Computed values

- BaSrTi2O6 [Pmm2, orthorhombic], (1+1) SL: DFT (PBEsol) computed bandgap 1.96 eV; vs experiment: Ba0.5Sr0.5TiO3 (alloy, Pm-3m): optical gap 3.96 eV (film)
- BaSrMgZnSi2 [Pmm2, orthorhombic], (1+1) SL: PET-OMAD-S (machine-learned potential) volume 24.7 Å3/atom
- wurtzite MgS: HISS single-crystal elastic constant C33 89.28 GPa, single-crystal elastic constant C44 20.86 GPa, Voigt-Reuss-Hill Poisson ratio ν_VRH 0.343, speed of sound (longitudinal, polycrystalline) 6.598 km/s, S-wave velocity of the polycrystalline material 3.223 km/s, Debye temperature (elastic) 381.7 K
- Cr2Rh [Fd-3m, cubic]: DFT (r2SCAN) density of electronic states g(E) within roughly 0.4 eV on either side of the Fermi level 0.805 states/eV per atom